Simulation summary

compound & symmetry & case & theory & remark & result \\
\hline
ScInAl4N6 & Cm & - & DFT (PBEsol) & - & hole effective mass mh* harmonically averaged over directions 1.135 mₑ; mixing energy relative to ScAl2N3 and InAl2N3 in the Cm structure 1.382 meV atom⁻¹ \\
Zr5In3 & - & (110)-oriented film, about 8 Å thick ({101} on the underlying tetragonal axes), with Ga for the outermost In & DFT (PBEsol) & - & near-Fermi-level density of states (DOS, window half-width ≈ 0.2 eV) 1.370 states/eV per atom \\
Mg2Ga & R32 & neutral vacant magnesium site (next to 6 Ga and 6 Mg), 24-atom cell & r2SCAN meta-GGA & - & near-Fermi-level density of states (DOS, window half-width ≈ 0.4 eV) 0.374 states/eV per atom \\
Ti2WMoC3 & P1 & - & HISS & - & near-Fermi-level density of states (DOS, window half-width ≈ 0.4 eV) 0.265 states/eV per atom \\
Ca3PdIn3Ge2 (10-10) surface & P-62m & 6.3 Å film & optB88-vdW & doubtful: it includes the strain energy of another functional's geometry & surface energy σ 0.97 J m-2 \\
Ce2O2S & P-3m1 & - & PET-OMat-S (machine-learned potential) & - & atomic volume 18.4 A^3/atom \\
CsInVCl6 (11-20) surface & P312 & 9.8 Å film & r2SCAN+rVV10 & not the ground state; doubtful: the cell's symmetry or starting geometry may have kept it from a lower structure & largest atomic spin magnetic moment 2.455 Bohr magnetons \\
TaSe2 & P-6m2 & sheet, 1 layer & rev-vdW-DF2 & doubtful: it includes the strain energy of another functional's geometry & ΔHf -0.72 eV/atom \\
HgAlSCl (11-20) surface & P3m1 & 9.1 Å film & HISS+SOC & - & EA 3.21 eV \\
Hf5Fe2Au & I4/mcm & niobium-on-hafnium substitution (14-fold site), 1 in 20 & rev-vdW-DF2 & - & near-Fermi-level density of states (DOS, window half-width ≈ 0.4 eV) 0.936 states/eV per atom \\
ScTa2Al4 & I4/mmm & tungsten-on-scandium substitution, 1 in 4 & r2SCAN-L & doubtful: it includes the strain energy of another functional's geometry & energy of substitution 2.66 eV \\
ZrMnIrSi & F-43m & - & HSE06 hybrid DFT & - & atomic volume 14.3 A^3/atom \\